| Crystal | Space group | System | Method | Remark | Result |
|---|---|---|---|---|---|
| pristine fcc Cu | - | uniaxial extension normal to (553), 0 K, transverse dimensions held constant, no shearing, minimal periodic cell forbids slip, + = tension | DFT-r2SCAN | - | normal traction at 30% strain 22.6 GPa; normal traction at 33% strain 21.5 GPa |
| reaction Ir(cod)(Cp)* → Ir(cyclo[CCHCHCHCH])(cod)* + H* on Ir(211) precovered with 7.7 CO per nm² | - | 1.82 nm² cell, cod: 1,5-cyclooctadiene | optB88-vdW//rev-vdW-DF2 | the same calculation in rev-vdW-DF2 missed its lab check on clean surfaces' barriers; the saddle has no imaginary mode on a rigid slab; the barrier may be too low, as DFT didn't follow the whole path | transition-state energy relative to the adsorbed reactant 0.80 eV |
| indium vacancy with 2 incorporated hydrogen atoms near the interface of amorphous HfO2 on amorphous In2O3 | - | a-In2O3 side of interface 1, d = 0.8 Å | DFT-r2SCAN | one site in one model; this method missed its lab check | oxygen-hydrogen bond length, charge state +3 0.974 Å; ωe of the O-H stretch, charge state +3 3539 1/cm; anharmonic O–H stretch-mode frequency at charge state +3 3297 1/cm; harmonic O–²H stretching frequency, charge state +3 2577 1/cm; anharmonic O-D stretch wavenumber at charge state +3 2449 1/cm |
| short-circuited Zr/wz-Al0.75Y0.25N/Zr heterostructure with all layers (0001)-oriented | - | monodomain ordered-alloy slab of 8 cation planes, minority cations forming zigzag chains, hcp Zr strained to be commensurate with the slab | r2SCAN+rVV10 | not checked against measurements; an interface reacted; a band edge is near the Fermi level in r2SCAN+rVV10, so carriers may spill into the film | out-of-plane polarization at the film center normalized to the bulk value 104 % |
| glassy GeSe2 | - | one Kr atom, most favorable site in one cell, center to nearest glass atom 3.64 Å before insertion, shortest contact after insertion 3.75 Å for Kr–Se | r2SCAN on r2SCAN+rVV10 geometries | not checked against measurements; a learned potential made the glass | E_sol (vs. free gas, < 0 if bound) -0.04 eV |
| Ni_ad on free-standing puckered single-layer GeS | - | - | dielectric-dependent range-separated hybrid r2SCAN | the same atoms are lower as another defect; such values missed their lab check | donor level (+/0) above Ev 1.29 eV; donor level (+/0) below Ec 2.17 eV; ε(+1/0) − E_vac -4.85 eV; acceptor level (0/-) above Ev 2.19 eV; acceptor level (0/-) below Ec 1.27 eV; ε(0/-1) − E_vac -3.95 eV |
| RuSi | Pm-3m | under (110)[001] shear, all other stress components relaxed | DFT-r2SCAN | past the first instability in r2SCAN | ε⊥ (normal to the slip plane) at shear strain γ = 35% 9.9 % |
| h-BN | P63/mmc | Mg on B's site next to Si on B's site, at the measured lattice, charge +1, spin 1/2, about C1 symmetry, nucleus: N with 1 B at 1.39 Å, 1 Si at 1.63 Å and 1 Mg at 1.97 Å, 2.6 Å from the atom with the most spin | DFT-HSE06 | - | p-orbital spin population in the atom's PAW sphere 0.079 electrons |
| 4H-SiC | P63mc | P–Mg complex (P_C–Mg_Si), 4H polytype, charge +1, spin 1, on the quasi-cubic site of C and the quasi-cubic site of Si, about Cs symmetry, nucleus: Si with 4 C at 1.86 to 1.92 Å, 1.89 Å from the atom with the most spin, mean of 2 alike | r2SCAN on HSE06 geometries | the isotropic part lacks core polarization | ²⁹Si a_iso 12.1 MHz; ²⁹Si anisotropic hyperfine parameter b (with A∥ = a + 2b) -0.82 MHz |
| amorphous In-Ga-Zn oxide (In:Ga:Zn = 4:1:1) | - | O atom (bonded to 4 In; 3.93 Å from the defect) at an O vacancy holding two H (charge 0; as two H on metals; the missing O was bonded to 4 In; nearest metals In at 2.1 Å, In at 2.2 Å, In at 2.3 Å, In at 2.4 Å and Ga at 3.2 Å) | LAK on r2SCAN geometries | such values missed their lab check; a learned potential made the glass; the sign means little, as η is near 1 | oxygen-17 quadrupolar coupling C_Q -1.80 MHz |
| ferroelectric o-phase (Pca21) Hf0.5Zr0.5O2 (001) layer between two grounded Pt (110) contacts | - | idealized single-domain stack with sharp interfaces, ordered alloy film of 8 cation planes, its in-plane lattice imposed on cubic close-packed Pt, polarization taken as the change from cubic fluorite | PBEsol on r2SCAN+rVV10 geometries | the same calculation in r2SCAN+rVV10 missed its lab check; the electrode is strained by up to 5.7%; an electrode reconstructed; includes any change in the interface's bonding | change in electron barrier height on polarisation reversal (pointing away from the electrode minus towards it) -0.80 eV |
| a-InZnO (In:Zn = 1:3) | - | Zn atom (bonded to 4 O; 2.91 Å from the defect) at an O vacancy holding two H (charge +2; as one H on metal and a hydroxyl; the missing O was bonded to 3 In and 1 Zn; nearest metals Zn at 1.7 Å, In at 2.0 Å, In at 2.6 Å, In at 3.0 Å and In at 3.6 Å) | LAK on r2SCAN geometries | such values missed their lab check; a learned potential made the glass | nuclear quadrupole coupling constant C_Q of ⁶⁷Zn -12.5 MHz |
| atomic Zn on a single PtS2 sheet (1T polytype, isolated adatom) | - | - | r2SCAN+rVV10 | this method missed its lab check on metal adatoms | energy of adsorption from the free atom (negative for stable adsorption) -0.341 eV |
| Si-N bond-breaking reaction in wet etching of silicon nitride by aqueous HF plus H3O⁺ (cluster model Si(OH)3-NHSi(NH2)3) | - | associative mechanism, 3 additional explicit waters, preformed etchant complex at 1 mol/L | r2SCAN-D4/SMD//B3LYP-D4 | this method missed its lab check | G_rel of the reactant complex (RC) at 25 °C, with the infinitely separated reactants set to zero -46.6 kJ/mol; G_rel of the 1st TS (forming Si–F bond, 25 °C, zero at separated reactants) -20.6 kJ/mol; ΔG(INT1, adduct) at 25 °C relative to separated reactants -33.5 kJ/mol; relative Gibbs energy of TS2 (hydrogen transfer, 25 °C, separated reactants as zero) -14.0 kJ/mol; G(INT2, adduct) − G(separated reactants) at 25 °C -60.1 kJ/mol; ΔG(separated reactants → Si-N cleavage TS3) at 25 °C -50.1 kJ/mol |
| scandium-doped HfO2 in the polar Pca2_1 phase, Sc on 6.25% of cation sites with compensating V_O on 1.56% of O sites | - | (001)-oriented film at -2% epitaxial strain, biaxial, one Hf30Sc2O63 special quasirandom structure, uniform switching through the Pbcm phase, oxygen ions passing through the cation planes | HSE06 on r2SCAN+rVV10 geometries | not checked against measurements | transition-state energy for polarization switching, relative to the initial polar state 164.1 meV per formula unit |
| a-InGaO (In:Ga = 1:5) | - | O atom (bonded to 1 In and 2 Ga; 3.06 Å from the defect) at interstitial H (charge -1; as H on metal; nearest metals Ga at 1.5 Å, Ga at 2.7 Å, Ga at 2.9 Å, In at 3.2 Å and Ga at 3.3 Å) | LAK on r2SCAN geometries | such values missed their lab check; a learned potential made the glass; usually not the lowest form at this charge; includes a lasting rearrangement of the glass | oxygen-17 quadrupolar coupling C_Q 3.46 MHz |
| Ge(100)-(2×1), with one H on each dimer atom | - | F atom (bonded to Ge of the surface; 0.7 Å above the adsorbate-free surface's top heavy atom) of reacted ClF3 (split into ClF (on H) and 2 × F (on Ge)), coverage 0.78 per nm² | r2SCAN ΔSCF on r2SCAN+rVV10 geometries | other products may be lower | F 1s core-level binding energy (CLBE, from the surface's pre-adsorption vacuum level, aligned to one measured peak) 689.10 eV |
| gaseous Os(OH)3 | - | name: trihydroxoosmium | binary-encounter-Bethe (BEB) theory on G0W0 levels//ωB97X-D3(BJ) | not checked against measurements | total electron ionization cross section at 50 eV 12.1 Å²; total electron ionization cross section at 70 eV 12.9 Å²; total electron ionization cross section at 100 eV 12.8 Å²; total electron ionization cross section at 200 eV 10.6 Å²; total electron ionization cross section at 500 eV 6.51 Å²; total electron ionization cross section at 1000 eV 4.01 Å² |
| a-InZnO (In:Zn = 1:1) | - | O atom (bonded to 1 In and 2 Zn; 2.75 Å from the defect) at interstitial H (charge +1; as a hydroxyl; nearest metals Zn at 2.3 Å, Zn at 2.3 Å, Zn at 2.6 Å, In at 2.6 Å and In at 2.8 Å) | HSE06 on r2SCAN geometries | such values missed their lab check; a learned potential made the glass | oxygen-17 quadrupolar coupling C_Q -2.94 MHz |
| a-InGaO (In:Ga = 1:2) | - | O atom (bonded to 1 In and 2 Ga; 1.69 Å from the defect) at interstitial H (charge +1; as a hydroxyl; nearest metals Ga at 2.3 Å, In at 2.6 Å, In at 2.6 Å, Ga at 2.7 Å and Ga at 2.7 Å) | LAK on r2SCAN geometries | such values missed their lab check; a learned potential made the glass | oxygen-17 quadrupolar coupling C_Q 3.59 MHz |
| non-polar orthorhombic (Pbcn) ZrO2 with Y on 6.25% of the cation sites and Cl on 3.12% of the anion sites | - | stress-free, one quasi-random Zr30Y2O62Cl2 cell | r2SCAN+rVV10 | - | average Bader charge per Y atom 2.24 e; average Bader charge per Zr atom 2.69 e; average Bader charge per O atom -1.35 e; average Bader charge per Cl atom -0.71 e |
| MgO(111) (hydroxylated, bridging OH: 13.1 nm⁻²) | - | B atom (bonded to 3 Cl, and to O of the surface) of intact adsorbed BCl3, 1.09 nm⁻² coverage | HSE06 ΔSCF on r2SCAN+rVV10 geometries | its lab check passed, but had no case like this; a bond of the surface opens | B 1s core-level binding energy (CLBE, from the surface's pre-adsorption vacuum level, aligned to one measured peak) 195.29 eV |
| Ta on W's site in amorphous W36Si14N50 | - | mean over sites | DFT-r2SCAN | not checked against measurements; a learned potential made the glass; some hops don't start from their lowest state; sites were chosen for an easy hop of the host's atom | solute–vacancy binding energy for an adjacent W vacancy (positive = attraction) 0.27 eV; hopping barrier to a neighbouring vacant W site 1.37 eV; relative activation energy for vacancy hopping vs W (barrier difference less binding) -0.36 eV |
| outward migration of carbon at the Si/Ti-terminated (210) surface of TiSi | - | axes b < c < a, 1.0 C atoms/nm², from its most stable site 2.15 to 4.3 Å deep to that up to 2.15 Å deep | rev-vdW-DF2 + harmonic transition-state theory | not checked against measurements | lg(k/s⁻¹) at 200 °C -2.3; lg(k/s⁻¹) at 300 °C 0.4; lg(k/s⁻¹) at 400 °C 2.3 |